DFT results

With r²SCAN+rVV10, we obtain for NbTi<sub>2</sub>B<sub>4</sub>Cl<sub>2</sub> in P-3m1 a width of the photon-energy interval showing hyperbolic behaviour of 0.31 eV, a chroma √(a*² + b*²) of 5, a CIELAB lightness of 71, a redness (a*) of -3, a b* of -4 and a smallest principal plasma frequency ħω_p of 0.40 eV.